Simulation summary

Within LAK on r2SCAN geometries, a Zn atom (bonded to 4 O at 1.91 to 2.07 Å) in low-density amorphous InGaZnO$_{4}$ (4.75 g/cm³) (defect-free quenched configuration #4) (remark: such values missed their lab check; a learned potential made the glass) is found to have a quadrupole coupling C_Q of ⁶⁷Zn of 21.5 MHz.